With HISS, we obtain for a C dangling bond (backed by three Si, a C adatom over a second-layer C) with B in place of the C near the interface of SiO2 on the polar faces of 4H-SiC (0.4 Å into the amorphous SiO2 from interface 1, the Si face, (0001), of 4H-SiC against SiO2) (remark: one site in one model; the same calculation in HSE06 missed its lab check) a +2/0 trap level above the valence band edge of 4H-SiC of 0.43 eV.